Simulation summary

When rhombohedral BeZn3S2Se2 in R3m, no. 160 is calculated with TPSSh, the computed smallest direct gap is 2.779 eV.